Calculated properties

crystal & system & functional & remark & s-like net spin within the atom's PAW radius [electrons] & p-orbital spin population in the atom's PAW sphere [electrons] \\
\hline
InGaZnO$_4$ with an amorphous structure & O atom (neighbours Ga at 1.87 Å (which has 3 O), In at 2.12 Å (6 O), In at 2.21 Å (6 O); 3.26 Å from the defect) at an O vacancy holding one H (charge 0; as H on metal; the missing O was bonded to 2 Ga and 1 Zn; nearest metals Zn at 1.8 Å, Ga at 1.9 Å, Ga at 1.9 Å, Zn at 3.2 Å and In at 3.3 Å) & LAK on r2SCAN geometries & a learned potential made the glass; it may ionize in a larger cell; this form is never the stable one in HSE06 & 0.006 & 0.032 \\